ZnCu3O4 (Pm-3m, no. 221) / vdW-DF-C09 (remark: doubtful: the cell and its end members may not have kept one structure) / mixing energy relative to ZnO and CuO in the Fm-3m structure -8.153 meV/atom
Zn3CuO4 (Pm-3m) / LDA+U (remark: doubtful: it includes the strain energy of another functional's geometry) / mixing energy relative to ZnO and CuO in the Fm-3m structure -0.980 meV/atom
ZnCuO2 (P4/mmm, no. 123) / LDA+U (remark: doubtful: it includes the strain energy of another functional's geometry) / mixing energy relative to ZnO and CuO in the Fm-3m structure -1.601 meV/atom